Simulation summary

Within HSE06 ΔSCF, a Si atom (bonded to 1 N at 1.67 Å and 3 C at 1.89 to 1.90 Å; bonded to the added N; 5.7 Å into the 4H-SiC from the interface at the Si face (0001) of 4H-SiC) at a C vacancy with 3 N in place of 3 Si beside it (charge -3; 3.8 Å into the 4H-SiC from the interface at the Si face (0001) of 4H-SiC) in a stack of 4H-SiC with SiO2 films on its polar faces (remark: atoms' shifts narrowly missed their lab check; one small model of the interface; includes a wider rearrangement of the stack; atoms move off their sites; the frozen core made Si's shifts 12% too large in test molecules) is found to have a Si 2p binding energy minus its average over interior sites of the 4H-SiC without the defect of -0.85 eV.